DFT results

Task: estimate the HSE result for GaAl4N5 [I4/m] (+1.5% uniaxial strain along [001]).
Answer: computed E$_{g}$ 4.66 eV

Task: estimate the vdW-DF2 result for Al2NP [P3m1] (-1% biaxial strain in the (0001) plane) (remark: doubtful: the gap is so narrow that the bands may be crossed or inverted).
Answer: computed E$_{g}$ 0.06 eV